- Zr₈Bi₂S (space group No. 12): r²SCAN reflectance at 450 nm 48 %, reflectance at 550 nm 51 %, reflectance at 633 nm 51 %, reflectance at 650 nm 52 %
- Pd₈GaSi₂ (space group No. 12): r²SCAN unscreened Drude plasma frequency ħω_p 5.01 eV, lowest principal unscreened plasma frequency 4.45 eV, lowest plasmon excitation energy 16.66 eV, −Re(ε)/Im(ε) at a wavelength of 633 nm 0.13, solar absorptance at zero transmittance 39 %, luminous transmittance of a 10 nm thick film 27 %